Computed values

CaPb₅Sn₂ [I4/mmm, no. 139]; DFT-PBE; density ρ: 8.94 g/cm^3; energy above the lowest-energy combination of other phases: 42 meV/atom; cohesive energy Ec: 3.02 eV atom⁻¹; density of states at the Fermi level: 0.52 per eV per atom
chromium silicon telluride [R-3, no. 148]; r²SCAN+rVV10; electron DOS mass: 1.05 m_e; lightest principal electron mass: 0.38 m_e; maximum directional electron effective mass: 0.82 m_e; energy of the next band above the CBM at the same k-point, relative to the CBM: 0.71 eV; valence-band DOS effective mass: 1.57 m_e; smallest principal effective mass of holes: 0.40 m_e
Zr₄Ni₃CuPb₄ [P-43m, no. 215]; DFT (r2SCAN); mean atomic volume: 20.1 Å³ per atom
valentinite (antimony trioxide); DD-RSH-CAM with spin-orbit coupling; computed DD-RSH-CAM Eg(min. direct) − Eg(fundamental): 0.00 eV